First-principles data

[HSE06 on r²SCAN geometries] amorphous In-Zn oxide (In:Zn = 1:3), O atom (bonded to 1 In and 3 Zn at 1.96 to 2.16 Å), defect-free, quenched sample 6 (remark: such values missed their lab check; a learned potential made the glass): ¹⁷O quadrupole coupling C_Q (eQV_zz/h) = 2.99 MHz
[r²SCAN+rVV10] LiF(100) surface, ligand transfer F* + Ga(NMe2)3 → NMe2* + GaF(NMe2)2, which hands NMe2 to a top Li atom (originally bonded to 5 F), 1.18 nm² cell (remark: not checked against measurements): adsorption energy before reaction (negative if bound) = -1.11 eV, ΔEr between separated reactants and separated products, surface in its lowest-lying structure found = 2.25 eV
[PW6B95-D3(BJ)//ωB97X-D3(BJ)] the product complex of the gas-phase ligand exchange Al(CH3)2Cl + SiH2I2 → Al(CH3)2I + SiH2ClI, singlet (remark: not checked against measurements): enthalpy minus the summed enthalpies of the isolated reactants, all at 298 K = -34.7 kJ/mol
[PBEsol (partly with r²SCAN force constants) + T-matrix and Boltzmann transport] zinc-blende InAs, W on the In site, charge +1, 2 unpaired electrons, no free-carrier scattering, 1e20 defects/cm³, 300 K, relaxation-time approximation (remark: the same calculation in r2SCAN missed its lab check on dopants that give free carriers; the defect's scattering is probably a little low; leaves out scattering by the defect's spin or reorientation; the host's gap nearly or wholly closes in this functional): 50% accumulation frequency of the lattice thermal conductivity = 0.92 THz, mean free path below which phonons carry 50% of the heat = 330 nm
[HSE] monoclinic Ga2O3, Rh on the Ga site, on the Ga site with 6 O neighbours at a mean 2.00 Å, net spin 1 μB at charge +1 and 0 μB at charge 0: total mass-weighted distortion ΔQ (+1/0) = 1.17 amu^½ Å, maximum ionic displacement between the +1 and 0 charge states = 0.07 angstrom
[rev-vdW-DF2] the reaction SiH2I2* → SiHI2* + H* on Ni-terminated δ-Ni2Si(100) (axes b < a < c) precovered with 2.9 CH2CHCH2 per nm², 1.05 nm² cell (remark: not checked against measurements; the layer rearranges into a higher form than its reference, and a lower one may exist; it may split as it lands): surface reaction energy ΔE, each adsorbate in its own cell = -0.48 eV
[ωB97M-V//ωB97X-D3(BJ)] metathesis reaction SnCl2 + SiF4 → SnClF + SiClF3 in the gas phase (remark: not checked against measurements): TS enthalpy at 298 K relative to separated reactants (singlet pathway, step 2 of 2) = 55.6 kJ/mol
[r²SCAN+rVV10] β-phase Si3N4(0001) with mixed surface termination, 6.0 NH2 plus 6.0 NH per nm², etch step (*N)2(*NH)SiF + HF(g) + HF(g) → (*N)2SiF2···*NH2 + HF(g) (HF adding across the Si-N back bond (to *NH), with a second HF as the proton's relay), 1.50 nm² cell (remark: a proton is already shared or passed in the adsorbed state): zero-point correction to the co-adsorption energy of both molecules before reaction = 0.17 eV
[LAK on r²SCAN geometries] amorphous oxide with a metal composition of In:Ga:Zn = 2:1:2, Zn atom (bonded to 4 O; 2.36 Å from the defect) at an O vacancy holding two H (charge 0; as two H on metals; the missing O was bonded to 3 In and 1 Zn; nearest metals In at 2.0 Å, Zn at 2.1 Å, In at 2.2 Å, In at 2.3 Å and Zn at 3.6 Å) (remark: such values missed their lab check; a learned potential made the glass): zinc-67 quadrupolar coupling C_Q = -23.1 MHz
[r²SCAN] amorphous oxide with a metal composition of In:Ga:Zn = 2:1:3, Zn atom (bonded to 4 O; 3.48 Å from the defect) at an O vacancy (charge +2; the missing O was bonded to 2 In and 2 Zn; nearest metals In at 2.4 Å, In at 2.4 Å, Zn at 2.6 Å, Zn at 3.4 Å and Zn at 3.5 Å) (remark: such values missed their lab check; a learned potential made the glass): zinc-67 quadrupolar coupling C_Q = 27.2 MHz, asymmetry parameter of the nuclear quadrupole interaction = 0.33
[r²SCAN+rVV10] OH-terminated monoclinic HfO2(001) (7.6 bridging OH nm⁻²), band of the antisymmetric Hf-O stretch of O bonded to three Hf (the 2nd highest in wavenumber of 3 such; one mode per cell) at the reacting site before the step O-H* + (O)2HfCl2* → (O)3HfCl* + HCl (earlier: HfCl4 binds at O-H and loses Cl as HCl, then the grafted group loses Cl as HCl to another O-H; one surface proton had also moved), 1.1 nm² cell (remark: not checked against measurements): IR intensity per cell from the dynamic dipole normal to the surface = 0.4 km/mol
[r²SCAN molecular dynamics] rearranged form of amorphous Al2O3 with F, one impact of a neutral 50 eV Ar atom, incident along the normal, aimed at a point 0.1 Å from the highest Al atom, on a line that passes 0.84 Å from F 1.3 Å above the top and 0.10 Å from Al at the top, slab at 0 K, depths below the host's highest atom, negative above it (remark: one trajectory, not a mean; a learned potential made the glass): ΔE_pot(t = 0.8 fs) = -0.02 eV, ΔE_pot(t = 5 fs) = 0.12 eV, ΔE_pot(t = 9.2 fs) = 1.64 eV, ΔE_pot(t = 13.4 fs) = 8.70 eV, ΔE_pot(t = 19 fs) = 8.68 eV, ΔE_pot(t = 25.6 fs) = 11.63 eV
[LDA] α-In2Se3-prototype In2S3 bilayer (top layer fourfold side down, bottom layer fourfold side up) sliding from AcBbA BcCaB to AcBbA CaAbC, at -2% biaxial strain, sites lettered from the bottom, anions in capitals (remark: not checked against measurements; a layer's own planes slip at some shifts, so it may keep its form only by symmetry): Frenkel-Kontorova shear soliton energy = 0.664 eV/nm, tensile domain wall energy (Frenkel-Kontorova model) = 1.248 eV/nm, domain wall width w_tensile (FK model) = 6.89 nm
[ωB97X-D3(BJ)] gaseous TiCl4(py)⁻, doublet, anion of: tetrachloro(pyridine)titanium: Hirshfeld charge on Ti = 0.24 e, least positive Hirshfeld partial charge among the chlorine atoms = -0.36 e, Hirshfeld charge of the most positive chlorine atom = -0.31 e, Hirshfeld population charge on the pyridine ligand = 0.06 e, spin population (Hirshfeld) of the titanium atom = 0.90, lowest Hirshfeld spin population on a single Cl atom = 0.00
[DD-PBE0 on HSE06 geometries] InGaZnO4 (P2/m), W on In's site, Ga and Zn ordered in rows, charge +1, spin 1, on the In site with 6 O at a mean 2.19 Å, about C2h symmetry, nucleus: Ga with 5 O at 1.86 to 2.16 Å, 3.61 Å from the atom with the most spin, mean of 2 alike (remark: sensitive to the k-mesh): nuclear quadrupole coupling constant (NQCC) of gallium-69 = 16.6 MHz, Voronoi spin population of the atom = 0.002 electrons
[optB88-vdW//rev-vdW-DF2] HCO* → CO* + H* on the Al-terminated NiAl(100) surface (remark: the same calculation in rev-vdW-DF2 missed its lab check): ETS − EIS, with the adsorbed reactant as initial state = 1.93 eV
[r²SCAN+rVV10//rev-vdW-DF2] CHCHCCHCH* → CHCHCCHC* + H* on Si-terminated HfSi(210) (b < c < a) (remark: the same calculation in rev-vdW-DF2 missed its lab check): ETS − EIS, with the adsorbed reactant as initial state = 1.02 eV
[r²SCAN+rVV10] vitreous Si2N2O, reaction Si-O + H2S → Si-SH + H-O of one molecule with one Si-O bond, lowest found in a search over such bonds (remark: barely checked against measurements; a learned potential made the glass; probably about 0.2 eV too low, to judge by coupled cluster on molecules; the attacked bond doesn't fully break): ETS (vs. free gas + empty glass) = 0.64 eV
[r²SCAN] monoclinic ZrO2, interstitial C atom, net spin 0 μB at charge +2 and 1 μB at charge +1 (remark: one charge is never the lowest (negative U); from an extrapolated curve; such barriers missed their lab check, and real ones can be far lower): classical barrier for electron capture at charge state +2 (configuration-coordinate diagram) = 0.02 eV
[rev-vdW-DF2] adatom of H on free-standing monolayer WSe2 (2H) under 2% biaxial compression (remark: the same atoms are lower as another defect; such values missed their lab check): (0/1+) defect level above the top of the valence band = 0.55 eV, donor ionization energy (0/1+) = 1.00 eV, charge-state transition energy E(+1/0) on the absolute vacuum scale = -4.69 eV, acceptor ionization energy (1−/0) = 1.24 eV, (1−/0) defect level below the bottom of the conduction band = 0.31 eV, charge-state transition energy E(0/-1) on the absolute vacuum scale = -4.00 eV
[GGA-PBEsol] vanadium-doped TiO2 (anatase) with titanium vacancies (Ti sites per 16 f.u.: 4 substituted, 1 empty), lowest arrangement found, stress-free, space group C2, the ideal anatase cell's axes a ≤ b (remark: not checked against measurements; includes local shifts around the defects): polar displacement parallel to a averaged over titanium sites = 0.004 angstrom, mean polar displacement Δ_Ti along b = 0.004 angstrom, average c-axis polar displacement of titanium atoms = 0.000 angstrom
[DD-PBE0 on HSE06 geometries] zinc-blende Si0.5Ge0.5 (F-43m, no. 216), Nb on the Si site, an ordered alloy, charge -1, spin 1, about Td symmetry, nucleus: Ge with 3 Si at 2.38 Å and 1 Nb at 2.53 Å, 2.53 Å from the atom with the most spin, mean of 4 alike: Voronoi spin population of the atom = 0.037 electrons
[r²SCAN+rVV10] a 6-atom Co cluster on Si(111), with one CH3 on each top Si atom, lowest form found, unreacted with the surface (remark: this method missed its lab check; may include a change of the surface itself; an atom lies within the surface; the lowest form lies wholly beneath the top layer; a larger cell may hold a lower, longer shape; the reference is hcp Co, though this method puts fcc lower): ΔE per atom relative to bulk metal = 0.73 eV
[HSE06 on r²SCAN geometries] bulk AlN (P63mc) in which indium occupies 2.78% of the aluminum positions (impurity density 1.3×10²¹ cm⁻³), periodic array of neutral dopants, at the undoped r2SCAN lattice, no spin-orbit coupling (remark: not checked against measurements): ΔEV on doping (host-core aligned) = 0.010 eV, valence-band-edge spectral weight after doping = 93 %, atom-projected weight of In at the valence band edge EV = 2.0 %, CBM shift upon doping, with host-core alignment = -0.192 eV, retained spectral weight at the conduction band minimum (CBM) = 95 %, In character of the CBM = 8.9 %
[PBEsol on r²SCAN geometries] Ti5Si3 (P63/mcm), Zr migration by the vacancy mechanism, on Ti's site, paired with a vacancy of Ti (remark: the same calculation in r2SCAN missed its lab check; a structure wasn't relaxed in its final electronic state): activation energy of diffusion at a fixed vacancy concentration = 2.88 eV
[PBEsol on HSE06 geometries] zircon-type HfSiO4, Si-on-Hf antisite defect next to La on the Hf site, charge -2, spin 1/2, about C1 symmetry, nucleus: O with 2 Si at 1.64 to 1.71 Å and 1 La at 2.46 Å, 1.71 Å from the atom with the most spin: ¹⁷O Fermi contact term = -60.8 MHz, uniaxial hyperfine constant b of the oxygen-17 nucleus (A∥ = a + 2b) = -5.66 MHz, quadrupolar coupling constant χ of oxygen-17 = -5.69 MHz, Voronoi spin population of the atom = 0.039 electrons
[PBEsol on HSE06 geometries] wurtzite AlN (P63mc), Y on Al's site next to interstitial N, charge 0, spin 1/2, about Cs symmetry, nucleus: Al with 5 N at 1.88 to 1.91 Å, 1.9 Å from the atom with the most spin (remark: the isotropic part lacks core polarization): a_iso(²⁷Al) = -11.1 MHz, ²⁷Al anisotropic hyperfine constant b (A∥ = a + 2b) = 0.95 MHz
[r²SCAN] cubic HfN (Fm-3m, no. 225), Cd on the Hf site (remark: not checked against measurements): heat of solution of cadmium (references: bulk Cd and bulk Hf) = 4.30 eV
[HSE06 ΔSCF] coherent epitaxial Si0.5Ge0.5 film on Si(001), Ge atom (bonded to 2 Si at 2.40 to 2.65 Å and 2 Ge at 2.45 to 2.51 Å; 2.1 Å from the defect's centre; 4.6 Å into the Si0.5Ge0.5 from the interface) at a Ge vacancy (charge -2; 3.5 Å into the Si0.5Ge0.5 from the interface) in a stack (remark: atoms' shifts narrowly missed their lab check; one small model of the interface): Ge 2p XPS peak shift towards higher binding energy from the mean peak position inside defect-free Si0.5Ge0.5 = -0.87 eV
[rev-vdW-DF2] reaction Cu(CH3N(CH3)CH2C(CH3)O)(dmap)* → Cu(dmap)* + CH3N(CH3)CH2C(CH3)O* on Al/Cu-terminated θ-CuAl2(101), dmap: 1-dimethylamino-2-propoxide (remark: this method missed its lab check; a bond is so stretched that an adsorbate may be little more than its pieces): ETS − EIS, with the adsorbed reactant as initial state = 0.32 eV
[rev-vdW-DF2] detachment of CF3C(O)CC(CF3)O from the Rh adatom of Rh(CF3C(O)CC(CF3)O)* on Rh(100), with CF3C(O)CC(CF3)O remaining on the surface: transition-state Rh–F bond length for the bond being broken = 3.04 angstrom, magnitude of the imaginary frequency at the transition state in the rigid-slab approximation = 74 cm⁻¹, q_Bader(ads) at the TS = -1.15 e, ΔE_ZPE‡ for the forward reaction = -0.01 eV
[r²SCAN] amorphous Ga-Zn mixed oxide with a molar Ga-to-Zn ratio of 1:5, O atom (bonded to 2 Ga and 1 Zn; 3.32 Å from the defect) at an O vacancy with one H 2.5 Å away (charge -1; as H on metal; the missing O was bonded to 1 Ga and 3 Zn; the metals nearest to the vacant site are Ga at 1.6 Å, Zn at 1.6 Å, Zn at 1.7 Å, Zn at 2.5 Å and Ga at 3.2 Å) (remark: not checked against measurements; a learned potential made the glass; metals trap two of the electrons, and in HSE06 such forms are almost never as stable as charge +1; without the cell's charged background, about 0.2 eV higher per unit of positive charge; with the core hole its sign may differ): initial-state ΔBE(O 1s) vs. the O mean in the defect-free film = -0.05 eV, initial-state contribution to the O 1s binding energy shift, referenced to the same atom with no defect present = -0.15 eV